Task: estimate the PBEsol result for Pt (Fm-3m).
Answer: near-Fermi-level density of states (DOS, window half-width ≈ 0.2 eV) 1.823 states/eV per atom and average v_F 4.226 10⁵ m/s

Q: What does SevenNet-l3i5 (machine-learned potential) give for tetragonal Mn5Ge3 (I4/mcm)?
A: The second-order elastic constant C44 is 29.88 GPa, the Poisson's ratio (Voigt–Reuss–Hill average) is 0.227, the speed of sound (longitudinal, polycrystalline) is 3.770 km s⁻¹, the polycrystalline shear wave velocity is 2.242 km s⁻¹ and the Θ_D (elastic) is 312.5 K.

Task: estimate the PBEsol result for tetragonal ordered TiTa0.5Nb0.5CuAl5 (I4/mmm) (remark: without LO-TO splitting).
Answer: highest Γ-point phonon frequency 384 1/cm

Q: What does r2SCAN give for cubic AlIrVLi (F-43m)?
A: The calculated density is 8.744 g/cm^3, the mean nearest-neighbour (NN) spacing is 2.576 angstrom, the cell parameter a is 5.949 angstrom and the average distance from the V site to its 8 nearest neighbors is 2.576 angstrom.

Q: What does r²SCAN+D4 give for triclinic C6H8Br4Hg2N2 (P-1)?
A: The electron effective mass m* is 1.47 m_e.

Task: estimate the rSCAN result for cubic RhGe2 (Fm-3m).
Answer: mean atomic volume 17.0 Å^3/atom

Q: What does r²SCAN+rVV10 give for trigonal CdPb2Br6 (P-31m) (-0.5% strain applied along the [11-20] axis)?
A: The strain energy per atom is 0.089 meV/atom and the tension-positive uniaxial stress is -0.127 GPa.

Q: What does PBEsol give for trigonal Sn4CuAg2Co (P3m1)?
A: The mean atomic volume is 19.7 Å^3/atom.

Task: estimate the CHGNet 0.3.0 (machine-learned potential) result for V2Ti2O7 (Fd-3m) (remark: without LO-TO splitting).
Answer: highest Γ-point phonon frequency 829 1/cm

Q: What does r2SCAN give for orthorhombic Ru5Ir (Cmmm) (at 9 gigapascals)?
A: The mean atomic volume is 13.4 Å^3/atom.

Q: What does rev-vdW-DF2 give for trigonal Si6C5Sn (P3m1) (at 1 gigapascals)?
A: The near-Fermi-level density of states (DOS, window half-width ≈ 0.4 eV) is 0.244 states/eV per atom.

Q: What does r2SCAN give for hexagonal Ru3Nb (P63/mmc)?
A: The mean atomic volume is 14.5 Å^3/atom.